## Ni2CaSb (R-3m, No. 166)
r2SCAN results
energy of formation: -0.42 eV/atom

## SnZr2Sc (Cmcm, No. 63)
r2SCAN results
energy of formation: -0.46 eV/atom

## ordered ZrGe0.5Si0.5 (P2_1/m, No. 11)
r2SCAN results
energy of formation: -0.93 eV/atom

## Au2AgLa (Fm-3m, No. 225)
r2SCAN results
energy of formation: -0.62 eV/atom

## C4H12F6N10Si (P-1, No. 2)
r²SCAN+rVV10 results
energy of formation: -0.91 eV/atom

## AlCu2Sr (R3m, No. 160)
r2SCAN results
energy of formation: -0.18 eV/atom

## Sc5NiGa4 (P4/mmm)
r2SCAN results
energy of formation: -0.61 eV/atom

## Ti2Co2Ag (P4/mbm)
r2SCAN results
energy of formation: -0.13 eV/atom

## C16H19NO2 (P2_1, No. 4)
r²SCAN+rVV10 results
energy of formation: -0.12 eV/atom

## AlH7B2P2O13 (C2/c, No. 15)
r2SCAN results
energy of formation: -1.98 eV/atom

## AuCo2Te4 (Fd-3m, No. 227)
r2SCAN results
energy of formation: -0.15 eV/atom

## GdVP2O8 (C2, No. 5)
r²SCAN+U results
energy of formation: -2.93 eV/atom

## InVTiC (P6_3mc, No. 186)
r2SCAN results
energy of formation: -0.61 eV/atom

## Mo2NbTi (P4/mmm, No. 123)
r2SCAN results
energy of formation: -0.07 eV/atom

## Zn2CuF8 (C2/m, No. 12)
r2SCAN results
energy of formation: -1.95 eV/atom

## RbLiRhF6 (P312)
r2SCAN results
energy of formation: -2.41 eV/atom

## AlMnCr4 (P4/mmm, No. 123)
r2SCAN results
energy of formation: -0.04 eV/atom

## SrPd2Al3 (Cmcm)
r2SCAN results
energy of formation: -0.74 eV/atom

## Sn2Sr (P6_3mc, No. 186)
r2SCAN results
energy of formation: -0.60 eV/atom

## U2LaCs3Se9 (P-3m1, No. 164)
r²SCAN+rVV10 results
energy of formation: -1.47 eV/atom

## Rh8Mg3Y (R3m, No. 160)
r2SCAN results
energy of formation: -0.41 eV/atom

## Ga5Y9S21 (R3, No. 146)
r2SCAN results
energy of formation: -1.82 eV/atom

## RbAsIF3 (P-1, No. 2)
r2SCAN results
energy of formation: -2.13 eV/atom

## Au3Na4CsF12 (Im-3, No. 204)
r2SCAN results
energy of formation: -2.08 eV/atom